Task: estimate the DFT (r2SCAN) result for ZrTa₂AlC₂ (space group #194) (remark: metallic, and in good metals electrons carry most of the heat).
Answer: electronic thermal conductivity by Wiedemann Franz at 300 K 38 W/(m K), bulk over shear modulus 1.41, longitudinal sound speed 6.37 km/s, transverse sound speed 3.85 km/s, mean sound speed 4.26 km/s, Debye temperature 527 K and minimum lattice thermal conductivity 1.4 W/(m K)